DFT results

Formula	Symmetry	Theory	Result
Fe$_{5}$ThP$_{3}$	#62	r2SCAN	number of electrons in occupied 3p states per P atom 3.8; P 3p-band center vs. E$_{F}$ (occupied states) -4.90 eV
GaPtMn$_{2}$	#123	r2SCAN	number of electrons in occupied 4p states per Ga atom 2.7; Ga 4p-band center vs. E$_{F}$ (occupied states) -3.85 eV
GdRu4Sn6	I-42m	r2SCAN	number of electrons in occupied 5d states per Gd atom 2.0; Gd 5d-band center vs. E$_{F}$ (occupied states) -2.27 eV; number of electrons in occupied 4f states per Gd atom 7.1; Gd 4f-band center vs. E$_{F}$ (occupied states) -5.43 eV; number of electrons in occupied 4d states per Ru atom 7.6; Ru 4d-band center vs. E$_{F}$ (occupied states) -1.89 eV
ZnCo$_{2}$Ti$_{2}$	#127	r2SCAN	number of electrons in occupied 3d states per Ti atom 3.0; Ti 3d-band center vs. E$_{F}$ (occupied states) -2.10 eV; number of electrons in occupied 3d states per Co atom 7.9; Co 3d-band center vs. E$_{F}$ (occupied states) -2.03 eV; number of electrons in occupied 3d states per Zn atom 9.9; Zn 3d-band center vs. E$_{F}$ (occupied states) -7.31 eV
AlGaHf$_{2}$	#38	r2SCAN	number of electrons in occupied 5d states per Hf atom 3.1; Hf 5d-band center vs. E$_{F}$ (occupied states) -1.79 eV; number of electrons in occupied 4s states per Ga atom 1.0; Ga 4s-band center vs. E$_{F}$ (occupied states) -7.10 eV; number of electrons in occupied 4p states per Ga atom 2.4; Ga 4p-band center vs. E$_{F}$ (occupied states) -3.01 eV
C$_{14}$H$_{18}$N$_{2}$O$_{5}$	#2	r2SCAN+rVV10	number of electrons in occupied 2p states per N atom 3.6; occupied N 2p band center relative to the valence band maximum -5.87 eV
PuLi$_{2}$Rb$_{2}$O$_{4}$	#12	r2SCAN+U	number of electrons in occupied 2p states per O atom 5.1; occupied O 2p band center relative to the valence band maximum -2.35 eV
YLaTl$_{2}$S$_{4}$	#10	r2SCAN+rVV10	number of electrons in occupied 4d states per Y atom 1.7; number of electrons in occupied 3p states per S atom 4.7; occupied S 3p band center relative to the valence band maximum -2.32 eV
Ti$_{3}$As	#86	r2SCAN	number of electrons in occupied 3d states per Ti atom 3.0; Ti 3d-band center vs. E$_{F}$ (occupied states) -1.34 eV; number of electrons in occupied 4s states per As atom 1.5; As 4s-band center vs. E$_{F}$ (occupied states) -12.16 eV; number of electrons in occupied 4p states per As atom 3.9; As 4p-band center vs. E$_{F}$ (occupied states) -4.34 eV
Sr$_{3}$Ba$_{3}$As$_{2}$P$_{4}$	#189	r2SCAN+rVV10	number of electrons in occupied 3p states per P atom 4.5; occupied P 3p band center relative to the valence band maximum -1.91 eV
double perovskite UMnSr$_{2}$O$_{6}$	-	r2SCAN+U	number of electrons in occupied 3d states per Mn atom 5.1; occupied Mn 3d band center relative to the valence band maximum -2.53 eV; number of electrons in occupied 6d states per U atom 1.8; occupied U 6d band center relative to the valence band maximum -4.41 eV; number of electrons in occupied 5f states per U atom 2.4; occupied U 5f band center relative to the valence band maximum -3.01 eV
C11H7NO2	P-1	r2SCAN+rVV10	number of electrons in occupied 2p states per N atom 3.2; occupied N 2p band center relative to the valence band maximum -5.50 eV
GaSr$_{2}$Ba	#63	r2SCAN	number of electrons in occupied 5p states per Ba atom 6.0; Ba 5p-band center vs. E$_{F}$ (occupied states) -14.53 eV; number of electrons in occupied 4s states per Ga atom 1.7; Ga 4s-band center vs. E$_{F}$ (occupied states) -5.41 eV; number of electrons in occupied 4p states per Ga atom 3.7; Ga 4p-band center vs. E$_{F}$ (occupied states) -0.71 eV
MoIrO$_{6}$	#14	r2SCAN	number of electrons in occupied 5d states per Ir atom 6.0; Ir 5d-band center vs. E$_{F}$ (occupied states) -5.64 eV; number of electrons in occupied 4d states per Mo atom 3.4; Mo 4d-band center vs. E$_{F}$ (occupied states) -5.13 eV; number of electrons in occupied 2p states per O atom 4.7; O 2p-band center vs. E$_{F}$ (occupied states) -3.72 eV
IrCuS$_{2}$	#166	r2SCAN	number of electrons in occupied 3d states per Cu atom 9.7; occupied Cu 3d band center relative to the valence band maximum -1.96 eV; number of electrons in occupied 5d states per Ir atom 7.6; occupied Ir 5d band center relative to the valence band maximum -2.64 eV; number of electrons in occupied 3p states per S atom 4.5; occupied S 3p band center relative to the valence band maximum -4.36 eV
C13H8Cl2O	C2/c	r2SCAN+rVV10	number of electrons in occupied 2p states per C atom 2.8; occupied C 2p band center relative to the valence band maximum -4.49 eV; number of electrons in occupied 1s states per H atom 0.7; occupied H 1s band center relative to the valence band maximum -5.50 eV; number of electrons in occupied 2p states per O atom 4.6; occupied O 2p band center relative to the valence band maximum -2.84 eV
PtPb$_{2}$O$_{6}$	#58	r2SCAN	number of electrons in occupied 6s states per Pb atom 1.0; occupied Pb 6s band center relative to the valence band maximum -7.40 eV; number of electrons in occupied 6p states per Pb atom 0.9; occupied Pb 6p band center relative to the valence band maximum -4.15 eV; number of electrons in occupied 5d states per Pt atom 7.5; occupied Pt 5d band center relative to the valence band maximum -3.83 eV
NaTl2NpS4	P2/m	r2SCAN+rVV10	number of electrons in occupied 3p states per S atom 4.5; occupied S 3p band center relative to the valence band maximum -2.17 eV
NaNbO3	Pmc21	r2SCAN	number of electrons in occupied 4d states per Nb atom 2.5; occupied Nb 4d band center relative to the valence band maximum -3.50 eV; number of electrons in occupied 2p states per O atom 4.9; occupied O 2p band center relative to the valence band maximum -2.06 eV
AlGa$_{3}$Zn$_{3}$	#148	r2SCAN	number of electrons in occupied 3p states per Al atom 2.5; Al 3p-band center vs. E$_{F}$ (occupied states) -4.57 eV
Zn$_{3}$LaSb$_{3}$	#194	r2SCAN+rVV10	number of electrons in occupied 5d states per La atom 2.1; number of electrons in occupied 4f states per La atom 0.2; occupied La 4f band center relative to the valence band maximum -1.77 eV; number of electrons in occupied 3d states per Zn atom 10; occupied Zn 3d band center relative to the valence band maximum -7.69 eV; number of electrons in occupied 5s states per Sb atom 1.7
FeV$_{3}$Nb$_{2}$	#194	r2SCAN	number of electrons in occupied 4d states per Nb atom 4.3; Nb 4d-band center vs. E$_{F}$ (occupied states) -1.95 eV; number of electrons in occupied 3d states per V atom 4.0; V 3d-band center vs. E$_{F}$ (occupied states) -1.68 eV; number of electrons in occupied 3d states per Fe atom 6.8; Fe 3d-band center vs. E$_{F}$ (occupied states) -2.38 eV
Ag2CuMnF8	C2	r2SCAN+U	number of electrons in occupied 4d states per Ag atom 9.6; Ag 4d-band center vs. E$_{F}$ (occupied states) -1.87 eV; number of electrons in occupied 3d states per Cu atom 9.1; Cu 3d-band center vs. E$_{F}$ (occupied states) -3.80 eV; number of electrons in occupied 3d states per Mn atom 4.8; Mn 3d-band center vs. E$_{F}$ (occupied states) -3.91 eV
Ca2CuAl	Amm2	r2SCAN	number of electrons in occupied 3d states per Cu atom 9.8; Cu 3d-band center vs. E$_{F}$ (occupied states) -3.13 eV; number of electrons in occupied 3p states per Al atom 3.2; Al 3p-band center vs. E$_{F}$ (occupied states) -1.69 eV
Ru$_{12}$Zr$_{2}$P$_{7}$	#174	r2SCAN	number of electrons in occupied 4d states per Zr atom 2.9; Zr 4d-band center vs. E$_{F}$ (occupied states) -2.69 eV; number of electrons in occupied 4d states per Ru atom 7.2; Ru 4d-band center vs. E$_{F}$ (occupied states) -3.01 eV; number of electrons in occupied 3p states per P atom 3.3; P 3p-band center vs. E$_{F}$ (occupied states) -5.57 eV
Zn$_{8}$IrMg$_{3}$	#160	r2SCAN	number of electrons in occupied 5d states per Ir atom 8.6; Ir 5d-band center vs. E$_{F}$ (occupied states) -2.37 eV; number of electrons in occupied 3d states per Zn atom 10; Zn 3d-band center vs. E$_{F}$ (occupied states) -8.08 eV
LaPt2In7	I4/mmm	r2SCAN	number of electrons in occupied 5d states per La atom 2.6; La 5d-band center vs. E$_{F}$ (occupied states) -2.32 eV; number of electrons in occupied 4f states per La atom 0.1; La 4f-band center vs. E$_{F}$ (occupied states) -1.34 eV; number of electrons in occupied 5d states per Pt atom 9.0; Pt 5d-band center vs. E$_{F}$ (occupied states) -3.48 eV
GaIr$_{2}$Sc	#123	r2SCAN	number of electrons in occupied 4p states per Ga atom 2.4; Ga 4p-band center vs. E$_{F}$ (occupied states) -4.17 eV
Ti2IrPdGa2	P-6m2	r2SCAN	number of electrons in occupied 4s states per Ga atom 1.2; Ga 4s-band center vs. E$_{F}$ (occupied states) -7.42 eV; number of electrons in occupied 4p states per Ga atom 2.5; Ga 4p-band center vs. E$_{F}$ (occupied states) -3.48 eV
CoFeCa$_{2}$B$_{2}$	#115	r2SCAN+rVV10	number of electrons in occupied 3d states per Fe atom 7.0; Fe 3d-band center vs. E$_{F}$ (occupied states) -2.21 eV; number of electrons in occupied 3d states per Co atom 7.9; Co 3d-band center vs. E$_{F}$ (occupied states) -2.21 eV; number of electrons in occupied 2p states per B atom 2.8; B 2p-band center vs. E$_{F}$ (occupied states) -3.19 eV
IrLaBN	#129	r2SCAN	number of electrons in occupied 5d states per La atom 1.6; La 5d-band center vs. E$_{F}$ (occupied states) -3.39 eV; number of electrons in occupied 4f states per La atom 0.2; La 4f-band center vs. E$_{F}$ (occupied states) -2.64 eV; number of electrons in occupied 5d states per Ir atom 7.9; Ir 5d-band center vs. E$_{F}$ (occupied states) -3.20 eV
CaSr$_{4}$O$_{5}$	#87	r2SCAN	number of electrons in occupied 2p states per O atom 5.4; occupied O 2p band center relative to the valence band maximum -0.81 eV